First-principles data

Pd2GaSi (P21); DFT-r2SCAN; volume 14.4 Å³/atom
TlZnScSe3 (R3m, No. 160), gap: HSE06, wavelength: 589, thickness: 500; an independent-particle absorption spectrum (r2SCAN, shifted to HSE06's gap); computed height of the onset of absorption above the band gap 0.74 eV; refractive index at 589 nm 3.13; birefringence at 589 nm 0.229
CaAlGeN3 (Cc, No. 9); DFT-r2SCAN; energy of formation -1.09 eV/atom
(010) Na3SnGe2P3 surface (Cm, No. 8); DFT-r2SCAN; surface energy 0.70 J/m2